Calculated properties

Task: estimate the r²SCAN+U result for CaMn2O9P2 in Pnma, No. 62.
Answer: hull distance 4 meV atom⁻¹ and calculated density 3.55 g cm⁻³

Task: estimate the r²SCAN+rVV10 result for AuPtY4Se2 in P2/m, No. 10.
Answer: Y 4d PDOS per atom integrated over occupied states 2.0, Y 4d-band center vs. EF (occupied states) -2.88 eV, Pt 5d PDOS per atom integrated over occupied states 9.0, Pt 5d-band center vs. EF (occupied states) -3.52 eV, Au 5d PDOS per atom integrated over occupied states 9.5 and Au 5d-band center vs. EF (occupied states) -5.32 eV

Q: What does DFT-r2SCAN give for PrC6N9 in Cmcm?
A: The single-crystal elastic constant C11 is 141 GPa, the single-crystal elastic constant C12 is 32.0 GPa, the single-crystal elastic constant C13 is 36.9 GPa, the single-crystal elastic constant C22 is 39.9 GPa, the single-crystal elastic constant C23 is 9.3 GPa and the single-crystal elastic constant C33 is 36.0 GPa.

Task: estimate the DFT-HSE06 result for TaPuN3 in Pnma, No. 62.
Answer: computed smallest valence-to-conduction band separation at the same k-point 1.44 eV